DFT results

crystal	space group	system	functional	remark	result
amorphous SiO2 with one OH group to six Si (modelled as Si36O75H6)	-	one H2 molecule, at one cell's bottleneck, in a ring of 9 Si and 9 O atoms, centred 1.98 Å from the nearest atom of the undisturbed glass, closest contact H to H 2.04 Å	PBE0-D3(BJ) on r2SCAN+rVV10 geometries	not checked against measurements; the glass is a bond-switching model	permeation activation energy E<sub>P</sub> (maximum along the most favorable pathway through the glass, measured from the free gas) 0.46 eV; E<sub>a</sub> for diffusion (highest transition state on the easiest route through the glass vs. the most stable site) 0.59 eV
4H-SiC/SiO<sub>2</sub> heterostructure formed on the polar faces	-	Si atom (bonded to 1 O at 1.62 Å and 3 C at 1.89 to 1.90 Å; 0.7 Å into the 4H-SiC from the interface at the Si face (0001) of 4H-SiC) in a stack	HSE	one small model of the interface	silicon partial atomic charge (IAO scheme, ground state) 1.29 e
F on O's site in amorphous In-Ga-Zn oxide (In:Ga:Zn = 3:2:1)	-	at an O site originally bonded to Ga at 2.00 Å, In at 2.15 Å, In at 2.17 Å, In at 2.23 Å, Fermi level at the conduction band minimum, against ½F2 and ½O2	HSE	a learned potential made the glass; not checked against measurements; one site in one model	E<sub>form</sub>, charge state +1 -1.18 eV
AlMe2Cl adsorbed on bare β-Si3N4(0001)	-	coverage 0.67 per nm², reacted: split into Al (on N), 2 × CH3 (on Si) and Cl (on Si), 2 Al-C and 1 Al-Cl bonds opened	rev-vdW-DF2//r2SCAN+rVV10	not checked against measurements; counts from the monomer, though the vapour can be largely dimers; the surface is metastable, as it has a lower form; other products may be lower	reactive chemisorption energy, gas-phase reference (negative = exothermic) -6.62 eV
amorphous Al<sub>2</sub>O<sub>3</sub> with 7.2 OH/nm²	-	HfCl4 adsorbed on a full inhibitor layer of ethanol (bound by EtOH + OH* → C2H5O* + H2O; 5.4 per nm²), simulation cell cross-section 1.11 nm²	transition-state theory on ωB97M-V//r2SCAN+rVV10	not checked against measurements; one patch of a glass that a learned potential made; the slab has a lower form; with estimated vibrations	Arrhenius parameter E<sub>a</sub> of molecular desorption at 250 °C 1.10 eV; log10 of the rate constant for non-dissociative desorption in s⁻¹ at 150 °C 3.9; log10 of the rate constant for non-dissociative desorption in s⁻¹ at 250 °C 6.5; log10 of the rate constant for non-dissociative desorption in s⁻¹ at 350 °C 8.2
atomic N adsorbed on Si-terminated MnP-type RhSi(011) (axes b < a < c)	-	-	optB88-vdW//rev-vdW-DF2	the same calculation in rev-vdW-DF2 missed its lab check	E<sub>f</sub> (vs. NH<sub>3</sub>(g), H<sub>2</sub>(g)) 1.43 eV
Be<sub>2</sub>Nb<sub>3</sub>	#127	(100) single crystal, transport along [001], fully diffuse surface scattering (p = 0)	r2SCAN + a Boltzmann size-effect model	not checked against measurements; its bulk resistivity comes from a calculation that missed its lab check	electrical resistivity as a 5 nm thin film at 295 K 34.4 micro-ohm cm; electrical resistivity as a 10 nm thin film at 295 K 31.7 micro-ohm cm; electrical resistivity as a 20 nm thin film at 295 K 30.4 micro-ohm cm
[Sn(OH)<sub>3</sub>]− in water	-	trigonal pyramidal, S = 0	B3LYP-D4/C-PCM with no outer waters	-	internuclear distance between the most positively charged H and the O bonded to it 0.970 Å; vibrational zero-point energy 93.0 kJ/mol; harmonic Sn–ligand symmetric stretching frequency 445 cm-1; Sn coordination number 3